Calculated properties

Compound, Symmetry, System, Theory, Remark, Result
Ti3N, P6322, "neutral Ti vacancy, 24-atom cell", GGA-PBEsol, -, density of states within about 0.4 eV of the Fermi energy 0.919 states/eV per atom
Y6In2CO, Fm-3m, "neutral O interstitial, 30-atom cell", HSE06 hybrid DFT, -, density of states within about 0.4 eV of the Fermi energy 0.359 states/eV per atom
monoclinic Pt2Te3, "C2/m, #12", "Zn dopant on a Pt site (Zn(Pt)) (next to 6 Te), substituted fraction x = 1/12", r2SCAN+D3(BJ)-ATM, doubtful: it includes the strain energy of another functional's geometry, substitutional energy 1.08 eV
IrCo2Ga, F-43m, "(110) surface, 4.1 Å film", GGA-PBEsol, -, density of states within about 0.2 eV of the Fermi energy 1.285 states/eV per atom; max. atomic spin moment ms 1.921 μB
SrAuP, Immm, "(100) surface, 8.6 Å film", SOGGA, -, ionisation energy 3.52 eV
monoclinic AgCdGaTe3, "Cm, #8", -, r2SCANh, -, calculated largest gap near EF 0.788 eV; calculated E_LUMO − E_HOMO 0.788 eV
hexagonal Ca2MgRh3(10-10) surface, "P6_3/mmc, #194", t_film = 9.5 Å, r2SCAN+rVV10, -, surface energy 1.45 J m-2
K2HSBr, P21/m, "Rb substituting for K (7-fold site), 1 in 12", GGA-PBEsol, -, calculated largest gap near EF 3.394 eV; calculated E_LUMO − E_HOMO 3.394 eV
monoclinic AsSe5Y6(010) surface, "C2/m, #12", t_film = 6.0 Å, HSE12s, doubtful, density of states within about 0.2 eV of the Fermi energy 0.458 states/eV per atom
Sc2TiRh5B2, P4/mbm, "C substituting for B, 1 in 8", r2SCAN meta-GGA, -, unit cell dimension a 9.259 Å; lattice constant c 3.120 Å; mean dopant-site bond length (CN = 6) 2.183 Å; per-atom volume change ΔV/V0 -0.124 %
monoclinic N2OZr8, "C2/m, #12", -, r2SCAN+SOC, -, density of states within about 0.4 eV of the Fermi energy 0.564 states/eV per atom
tetragonal Co3Ga2Zn, "P4/mmm, #123", "Al dopant on a Co site (Al(Co)) (next to 8 Ga), substituted fraction x = 1/12", SevenNet-0 (machine-learned potential), -, substitutional energy 0.57 eV
TaFeSi, Pnma, "(100) surface, 9.2 Å film", r2SCAN meta-GGA, -, net spin moment 0.63 μB/atom
monoclinic As3Ga3In2Sb2, "Cm, #8", -, r2SCANh+SOC, -, calculated largest gap near EF 0.266 eV; calculated E_LUMO − E_HOMO 0.266 eV
rhombohedral Co3Cu3Pt(11-20) surface, "R3m, #160", t_film = 5.1 Å, GGA-PBEsol, -, net spin moment 0.79 μB/atom
HfFe4Al8, I4/mmm, "Ga substituting for Al (12-fold site), 1 in 32", GGA-PBEsol, -, density of states within about 0.4 eV of the Fermi energy 0.538 states/eV per atom; spin polarisation of the electronic states near the Fermi level -16.82 %; net spin magnetization integrated over the cell 18.08 μB; max. atomic spin moment ms 1.284 μB
tetragonal AlMnSi(110) surface, "I4mm, #107", t_film = 4.2 Å, optPBE-vdW, -, surface energy 1.64 J m-2
orthorhombic AgAlZr(001) surface, "Cmcm, #63", t_film = 10.8 Å, GGA-PBEsol, -, surface energy 1.60 J m-2
tetragonal BC3Sc3(110) surface, "P4/mmm, #123", t_film = 9.3 Å, DFT-LDA, -, density of states within about 0.2 eV of the Fermi energy 0.252 states/eV per atom
cubic CeHg(110) surface, "Pm-3m, #221", t_film = 8.0 Å, r2SCAN+SOC, doubtful: it includes the strain energy of another functional's geometry, surface energy 0.76 J m-2
orthorhombic Au2Se4SiSr(010) surface, "I222, #23", t_film = 19.3 Å, vdW-DF2, -, EA 4.53 eV
tetragonal Au3Cu(100) surface, "I4/mmm, #139", t_film = 9.9 Å, EAM (force field), -, surface energy 1.18 J m-2
cubic Li2NaSb(110) surface, "Fm-3m, #225", t_film = 16.7 Å, HSE06 hybrid DFT, -, surface energy 0.53 J m-2
rhombohedral LaSSeY, "R3m, #160", "Sc dopant on an Y site (Sc(Y)), substituted fraction x = 1/7", r2SCAN meta-GGA, -, unit cell dimension a 4.065 Å; lattice constant c 20.50 Å; mean dopant-site bond length (CN = 6) 2.755 Å; per-atom volume change ΔV/V0 -1.013 %
trigonal HfN6NbZr4, "P3m1, #156", "P dopant on a N site (P(N)) (site 6 of 6), substituted fraction x = 1/18", GGA-PBEsol, -, density of states within about 0.4 eV of the Fermi energy 0.341 states/eV per atom
hexagonal GaMg14Sn, "P-6m2, #187", "neutral Sn-on-Mg antisite defect (Sn(Mg)) (next to 1 Ga, 10 Mg and 1 Sn), 32-atom supercell", SG4, -, density of states within about 0.4 eV of the Fermi energy 0.413 states/eV per atom
rhombohedral CaIMgSb, "R-3m, #166", "two-dimensional structure, layer count 1", PBEsol+D3, -, electron effective mass 0.24 m₀
tetragonal CaLa4Te5, "I4/m, #87", "neutral N at an interstitial site (N(i)), 30-atom supercell, referenced to the pure elements", r2SCAN+D3(BJ)-ATM, -, ΔEf -1.85 eV
Hf4O5, I4/m, -, r2SCAN meta-GGA, -, volume 11.8 Å3/atom
rhombohedral Al2LaY4(11-20) surface, "R-3m, #166", t_film = 8.0 Å, DFT-LDA, -, WF 3.58 eV
cubic AuInNiRh, "F-43m, #216", "neutral Au-on-Ni antisite defect (Au(Ni)), 32-atom supercell", r2SCAN meta-GGA, -, mean outward displacement of first-shell atoms from the defect site 0.073 Å; maximum change in position of a host atom 0.076 Å
cubic AsU, "Fm-3m, #225", "La dopant on a U site (La(U)), substituted fraction x = 1/16", r2SCAN meta-GGA, -, density of states within about 0.4 eV of the Fermi energy 1.216 states/eV per atom; spin polarisation of the electronic states near the Fermi level 76.85 %; net spin magnetization integrated over the cell 41.74 μB; max. atomic spin moment ms 2.487 μB